CoIr3 (100) surface (space group Imm2), 5.4 Å slab
functional: BEEF-vdW
work function Φ: 5.10 eV

GeRhSc2Si (001) surface (space group C2/m), 8.4 Å slab
functional: DFT (PBEsol)
work function Φ: 3.63 eV

LaScPd2Ga2 (space group P-3m1), (10-10) surface, 15.4 Å film
functional: r²SCAN+SOC
work function Φ: 4.26 eV

AlRh2Ti (100) surface (space group I4/mmm), 4.1 Å slab
functional: r²SCAN+rVV10
work function Φ: 4.49 eV

Al4MgSr (10-10) surface (space group P6/mmm), 4.0 Å slab
functional: HSEsol
work function Φ: 4.42 eV

Ag6Au5Ga, (001) film, ~12 Å slab cut parallel to {110} of the tetragonal parent structure, with Li occupying the outermost Ag sites
functional: hybrid DFT (HSE06)
work function Φ: 3.82 eV

Ba2GaSr (110) surface (space group P4/mmm), 14.5 Å slab
functional: MS-PBEl
work function Φ: 2.45 eV

Hf5CN4 (space group I4/mmm), (110) surface, 9.0 Å film
functional: hybrid DFT (HSE06)
work function Φ: 2.04 eV

Ba2CuZn (11-20) surface (space group R3m), 8.9 Å slab
functional: MVS
work function Φ: 2.37 eV

Mg4Pd5Cu (space group P4/mmm), (110) surface, 8.9 Å film
functional: HSE12
work function Φ: 4.05 eV

MgNi2Ta (110) surface (space group P4/mmm), 6.5 Å slab
functional: SG4
work function Φ: 4.10 eV

Co8In (001) surface (space group I4/mmm), 3.6 Å slab
functional: hybrid DFT (HSE06)
remark: doubtful: the cells may be in different spin or electronic states, so their differences needn't come from the stated change
work function Φ: 4.17 eV

AsBa4P (101) surface (space group P4/mmm), 17.6 Å slab
functional: DFT (r2SCAN)
work function Φ: 1.96 eV

SSc2 (10-10) surface (space group P6_3/mmc), 11.9 Å slab
functional: HSEsol
work function Φ: 2.82 eV

fcc Ru (110) surface, 4.0 Å slab
functional: DFT (PBEsol)
work function Φ: 4.53 eV
lab value: Ru (P63/mmc): work function = 4.52 eV (mean of literature values, surface cleanliness less certain)

Au4Bi3Sn2 (110) surface (space group C2/m), 7.9 Å slab
functional: MS-B86bl
work function Φ: 4.21 eV

Hf3NbC2Si2 (space group P3m1), (11-20) surface, 6.4 Å film
functional: DFT (PBEsol)
work function Φ: 3.43 eV

CeTeCl (space group P4/nmm), (001) surface, 8.1 Å film
functional: DFT (LDA)
work function Φ: 4.86 eV

Ca4S3 (11-20) surface (space group R-3m), 9.9 Å slab
functional: DFT (PBEsol)
work function Φ: 2.49 eV

Au2Al, (110) film, about 8 Å thick, with In for the outermost Al
functional: HSEsol
work function Φ: 4.26 eV

Pd4Ag (space group Immm), (110) surface, 9.0 Å film
functional: rev-vdW-DF2
work function Φ: 5.43 eV

RhPtNiAl3 (space group P4mm), (110) surface, 6.2 Å film
functional: DFT (PBEsol)
work function Φ: 4.89 eV

Mo2N3 (010) surface (space group Cm), 8.5 Å slab
functional: DFT (r2SCAN)
work function Φ: 4.18 eV

Cu5ScY4 (110) surface (space group P4/mmm), 9.6 Å slab
functional: DFT (r2SCAN)
work function Φ: 3.27 eV